Simulation summary

[HSE] (112)-oriented CaAg₂ZrF₈ surface (I4̄, #82), F termination above F and F, from the bulk band edges: conduction band minimum below the vacuum level = 3.2 eV
[r²SCAN+rVV10 with HSE06 band edges] Cd₃ZnTe₄ (I4̄2m, #121), vacant Cd site (VCd), Wyckoff position 2a (0, 0, 0): (0/2+) thermodynamic transition level above the valence band edge = 0.15 eV, (0/2+) thermodynamic transition level below the conduction band edge = 1.56 eV, acceptor ionization energy (−/0) = 0.27 eV, (−/0) thermodynamic transition level below the conduction band edge = 1.44 eV, (2−/−) thermodynamic transition level above the valence band edge = 0.42 eV, (2−/−) thermodynamic transition level below the conduction band edge = 1.29 eV
[r²SCAN with HSE06 band edges] BaZrO₃ (I4/mcm, #140): p-type pinning energy E_pin(p) − E_VBM = 0.86 eV, n-type Fermi-level limit below the conduction band edge = -0.65 eV
[r²SCAN] (101)-oriented Fe₃Co₄Si surface (I4/mmm, #139), half a layer of Si termination above Co: workfunction = 4.4 eV